Calculated properties

| Formula | Symmetry | Case | Method | Remark | Result |
|---|---|---|---|---|---|
| TaNiPdAu | F222, No. 22 | - | r2SCAN | - | bulk modulus 224 GPa |
| Ta15W | Pm-3m, No. 221 | vanadium-for-tantalum substitution (site 1 of 4), sublattice concentration 1/30 | OFR2 | doubtful: it includes the strain energy of another functional's geometry | energy of substitution 0.29 eV |
| Zr3CoGe2 | Pnma, No. 62 | - | vdW-DF-cx | - | DOS near EF (about ±0.4 eV) 0.739 states/eV per atom |
| CsTlF2(001) | C2/m, No. 12 | d_slab = 10.8 Å | r2SCAN | - | VBM depth below vacuum 5.40 eV |
| Sc3C(11-20) | R-3m, No. 166 | d_slab = 8.2 Å | PBEsol | - | surface energy per unit area 1.63 J m⁻² |
| SrIrZn2(10-10) | P63/mmc, No. 194 | d_slab = 3.7 Å | r2SCAN+D3(BJ) | doubtful | work function 3.97 eV |
| Nb3CoBi | P21/m | - | PBEsol+DMFT | - | calculated bandgap energy 0.00 eV |
| SrCuSn2 | - | (001)-cut slab, ~9 Å thick, outermost Sn replaced by Ge | r2SCAN | - | DOS near EF (about ±0.2 eV) 0.434 states/eV per atom |
| U2PN2(11-20) | P-3m1, No. 164 | d_slab = 5.6 Å | PBEsol | - | DOS near EF (about ±0.2 eV) 1.730 states/eV per atom; DOS spin polarization near EF 79.01 % |
| Hf4CuP | P4/mcc, No. 124 | palladium-for-copper substitution, sublattice concentration 1/4 | HSE06 | - | energy of substitution -1.32 eV |
| PtCuGa4 | P4/mmm | (101) surface, 10.1 Å film | r2SCAN | - | surface energy per unit area 1.03 J m⁻² |
| Mg2YPd | Cmcm, No. 63 | platinum-for-palladium substitution, sublattice concentration 1/6 | LDA | - | DOS near EF (about ±0.4 eV) 0.578 states/eV per atom |
| ordered MgSe0.125Te0.875 | Pmm2, No. 25 | - | optPBE-vdW | - | V/N 33.5 A^3/atom |
| Co3Ni2Al5 | P4/mmm | (101) surface, 11.1 Å film | r2SCAN | - | magnetic moment per atom 0.20 μ_B/atom |
| kesterite Cu2ZnSnSe4 | I-4, No. 82 | - | HSE06 | - | calculated energy gap between occupied and unoccupied states 0.845 eV |
| AgFeI4 | I-4 | Se substituting for I, 5% Se | WC | not the ground state; doubtful: the moment doesn't fit the electron count, so bands are partly filled on this k-mesh | net magnetic moment of the simulation cell (spin only) 23.77 μB; largest on-site spin moment 3.384 μB |
| K2SnBr4(100) | C2/m, No. 12 | d_slab = 12.4 Å | PBEsol | - | VBM depth below vacuum 6.12 eV |
| ordered LaTa2Si0.5Ge1.5C | I4mm, No. 107 | - | PET-MAD-S 1.6 (machine-learned potential) | - | polycrystalline shear wave velocity 2.914 km/s; θD from the mean sound velocity 368.7 K |
| Al5P4Sb | I-4 | (100) surface, 8.8 Å film | SCAN+rVV10 | doubtful: it includes the strain energy of another functional's geometry | surface energy per unit area 1.75 J m⁻² |
| Zr2Pt3Se10 | C2/m | sheet, 1 layer | HSEsol+SOC | - | calculated bandgap energy 1.20 eV |
| hexagonal GaS | - | cadmium-for-gallium substitution, sublattice concentration 1/16 | PBE0 | doubtful | net magnetic moment of the simulation cell (spin only) 1 μB |
| NbTi2Si2C5 | P3m1, No. 156 | - | r2SCAN+SOC | - | DOS near EF (about ±0.4 eV) 0.308 states/eV per atom |
| Ba2ZrSnO6 | Fm-3m, No. 225 | gallium-for-tin substitution, sublattice concentration 1/4 | r2SCAN | - | unit cell dimension a 8.305 angstrom; mean distance between the dopant and its 6 nearest neighbours 2.043 angstrom; ΔV/V (per-atom volumes) -0.947 % |
| Sc6AlN7 | R-3, No. 148 | neutral native nitrogen interstitial, relative to the pure elements, supercell of 28 atoms | MACE-MPA-0 (machine-learned potential) | - | ΔEf 2.88 eV |
| C15 TaCr2 | - | - | HSE06 | - | DOS near EF (about ±0.4 eV) 0.643 states/eV per atom |
| Ni2SnAs | Pmmn | In substituting for Sn, 1 in 8 | rVV10 | - | DOS near EF (about ±0.4 eV) 0.528 states/eV per atom |
| BaAgSbSe3 | P21/m | - | r2SCAN | - | unit cell dimension a 8.661 angstrom; lattice parameter b 4.290 angstrom; c-axis length 9.531 angstrom |
| Nb4ZnAlC2 | P-6m2, No. 187 | neutral zinc antisite on the carbon site, 32 atoms/cell | r2SCAN | - | average outward relaxation of the first-neighbor shell around the defect 0.189 angstrom; largest host-atom relaxation distance 0.220 angstrom |
| La2Ir3Ga | R-3m, No. 166 | neutral vacant iridium site, relative to the pure elements, supercell of 24 atoms | HSE06 | doubtful: it includes the strain energy of another functional's geometry | ΔEf 2.04 eV |
| LaSc2Ga2(100) | I4/mmm, No. 139 | d_slab = 6.6 Å | PBEsol | - | DOS near EF (about ±0.2 eV) 1.575 states/eV per atom |
| Zr2AuAg | I4/mmm, No. 139 | indium-for-gold substitution, sublattice concentration 1/8 | HSE06 | - | energy of substitution 0.12 eV |
| LiF2H | R-3m, No. 166 | neutral vacant hydrogen site, 32 atoms/cell | r2SCAN | - | calculated widest gap in the density of states around EF 6.943 eV; calculated energy gap between occupied and unoccupied states 2.101 eV |